At the PBEsol ΔSCF on r2SCAN+rVV10 geometries level, a C atom (in C3H9Si; bonded to 3 H and Si; one of 3 alike) of the adsorbed product of the step SiMe3(NMe2) → SiMe3* + NMe2* on clean (110) surface of copper (surface concentration Γ = 0.93 nm⁻²) (remark: its lab check passed, but had no case like this; the product may have lower forms) shows a core-level C 1s binding energy (from the Fermi level, calibrated to one measured line) of 283.75 eV.